Re₂MoS₅Te (Cm) was studied in revTPSS (remark: doubtful: it includes the strain energy of another functional's geometry), where its E_form equals -0.40 eV/atom.
Zn₄CdS₅ (I4̄m2) was studied in PET-OMAD-S (machine-learned potential), where its E_form equals -0.78 eV/atom.
Within PBEsol, Li₅TlO₄ (P2/m) is found to have an E_form of -1.63 eV/atom.
BaIrF6 (R-3m) was studied in LDA, where its E_form equals -2.67 eV/atom.
Within MS1, Ba₃In₂O₆ (I4/mmm) is found to have an E_form of -2.28 eV/atom.
Hf3Nb3Au2 (R32) was studied in PET-OMAD-S (machine-learned potential), where its E_form equals -0.26 eV/atom.
Within PET-MAD-S 1.6 (machine-learned potential), Y4AsS3 (I4/mmm) is found to have an E_form of -2.20 eV/atom.
Within LDA, W₃Mo₃Al₂ (R32) is found to have an E_form of -0.17 eV/atom.
TiRuC (Pmn21) was studied in HSE06 (remark: doubtful: it includes the strain energy of another functional's geometry), where its E_form equals -0.57 eV/atom.
Ag₂HgSiS₂Te₂ (Fmm2) was studied in PBEsol, where its E_form equals -0.18 eV/atom.
Within HSE06, CsNa₂Sb (R3m) (remark: doubtful: it includes the strain energy of another functional's geometry) is found to have an E_form of -0.46 eV/atom.
Within WC, Rb₂Li₂ZrTe₄ (C222) is found to have an E_form of -0.99 eV/atom.